formula	symmetry	system	functional	remark	result
InGa7As8	Pm	Si substituting for Ga (site 2 of 7), 1 in 14	r²SCAN	-	lattice parameter a 7.021 angstrom; b-axis lattice constant 4.061 angstrom; c 13.43 angstrom; doped-site bond distance d_avg, averaged over the 4 nearest neighbours 2.434 angstrom; ΔV_atom/V_atom 0.644 %
CrFeIr2	Pmm2	Mo at the Cr position, 1 in 8	PBEsol	doubtful: the cells may be in different spin or electronic states, so their differences needn't come from the stated change	substitution energy -0.01 eV
MgCuAs	P3m1	(11-20) surface, 4.1 Å film	HSE12s	doubtful: it includes the strain energy of another functional's geometry	surface energy σ 0.72 J m⁻²
CaGa4O7	C2/c	Ti at the Ca position, 1 in 4	r²SCAN	doubtful: the moment doesn't fit the electron count, so bands are partly filled on this k-mesh	net spin magnetic moment per cell 1.778 μB; largest local spin magnetic moment μ_spin 1.312 μB
Ca2W2N5 (0 0 1) surface	C2/m	17.1 Å film	optB88-vdW	-	workfunction 3.15 eV
Na2YInI6	R3	neutral missing Na atom (site 1 of 2), 30-atom cell	PBEsol	doubtful: the moment doesn't fit the electron count, so bands are partly filled on this k-mesh	calculated largest gap near EF 1.875 eV; calculated highest occupied to lowest unoccupied eigenvalue gap 0.000 eV
CdSnCl6	R-3	-	HSE06	-	calculated VBM–CBM gap 3.29 eV
SrZrSe3 (0 1 0) surface	Pnma	3.9 Å film	r²SCAN	-	calculated VBM–CBM gap 1.94 eV
YAl3O6 (0 0 1) surface	C2/c	10.2 Å film	r2SCAN+D3(BJ)-ATM	-	electron affinity (EA) 2.07 eV
Y2NiAl8	P4/mmm	neutral missing Y atom, 33-atom cell, from the pure elements	MACE-MPA-0 (machine-learned potential)	-	defect formation enthalpy ΔHf 2.87 eV
Na2NiO2	Cmc21	-	HSEsol	-	calculated largest gap near EF 3.733 eV; calculated highest occupied to lowest unoccupied eigenvalue gap 3.733 eV
MnP-type IrSi	Pnma	(110) surface, 5.6 Å film	r²SCAN	-	density of electronic states g(E) within roughly 0.2 eV on either side of the Fermi level 0.555 states/eV per atom